We ran HSE on GaNaTe₂ (space group No. 140) and found that its formation energy from the elements is -0.70 eV per atom. We ran GGA-PBEsol on Mg2PbSiP4 (space group I-4) and found that its formation energy from the elements is -0.24 eV per atom. When SnHgAg₂Se₄ (space group No. 121) is calculated with SG4, the formation energy from the elements is -0.19 eV per atom. When AlOs₆Si (space group No. 123) is calculated with optB88-vdW, the formation energy from the elements is 0.32 eV per atom. When Ga3InNAs3 (space group Amm2) is calculated with r²SCAN, the formation energy from the elements is -0.13 eV per atom. We ran HSE on HgZn3Te2S2 (space group Cm) and found that its formation energy from the elements is -0.57 eV per atom. We ran r²SCAN on Bi₂CdCaS₄Br₂ (space group No. 12) and found that its formation energy from the elements is -1.13 eV per atom. We ran r²SCAN+D3(BJ)-ATM on GaSbSSe₃ (space group No. 1) (remark: doubtful: it includes the strain energy of another functional's geometry) and found that its formation energy from the elements is -0.35 eV per atom. We ran SevenNet-0 (machine-learned potential) on Hg2SnSiBi4 (space group I-4) and found that its formation energy from the elements is 0.20 eV per atom. We ran HSE on CrTa₇ (space group No. 65) and found that its formation energy from the elements is 0.14 eV per atom. When Nb₂Sn₂O₇ (space group No. 12) is calculated with LDA (remark: doubtful: it includes the strain energy of another functional's geometry), the formation energy from the elements is -2.39 eV per atom. When MgSiO₃ (magnesium metasilicate) (space group No. 72) is calculated with r²SCAN+D3(BJ) (remark: doubtful: it includes the strain energy of another functional's geometry), the formation energy from the elements is -3.02 eV per atom. In experiments on MgSiO3 (enstatite, Pbca), the formation enthalpy is -1549 kJ/mol, or -3.2109 eV/atom (298 K).